Simulation summary

Formula; Symmetry; Case; Method; Volume [Å³ per atom]
Ni₂Fe; Cmmm; +0.75% equibiaxial strain in (100); PET-OMat-S (machine-learned potential); 11.2